Computed values

Task: estimate the rev-vdW-DF2 on r2SCAN+rVV10 geometries result for one Se atom on free-standing monolayer h-BN with a six-atom pore (one ring) whose 6 edge atoms are each terminated by one H (remark: barely checked against measurements; a lower state that displaces an atom of the sheet isn't counted).
Answer: adsorption energy E_ads at the most favourable site (referenced to the free atom, positive means bound) 0.89 eV and lowest-energy-site energy relative to adsorption on the pristine layer -0.22 eV